A vacancy–vacancy defect pair (V_O–V_Zr) in monoclinic zirconium oxide (charge -1, spin 1/2, on the O site with 3 Zr at a mean 2.09 Å, about C1 symmetry, nucleus: Zr with 7 O at 2.05 to 2.27 Å, 4.63 Å from the atom with the most spin) was studied in r2SCAN on HSE06 geometries (remark: this charge is never the stable one), where its e²qQ/h (⁹¹Zr) equals -24.0 MHz and its Voronoi atomic spin population ρ equals 0.002 electrons.